Calculated properties

We ran DD-PBE0 on HSE06 geometries on C on N's site next to a vacancy of N in BN (space group F-43m) (charge +1, spin 1/2, about Cs symmetry, nucleus: B with 3 N at 1.57 Å and 1 C at 1.62 Å, 5.28 Å from the atom with the most spin) and found that its isotropic ¹¹B hyperfine coupling a is 11.8 MHz, its axial ¹¹B hyperfine coupling b (A∥ = a + 2b) is 1.81 MHz, its quadrupole coupling eQVzz/h of ¹¹B is -0.84 MHz and its net spin on the atom (in its Voronoi cell) is 0.016 electrons.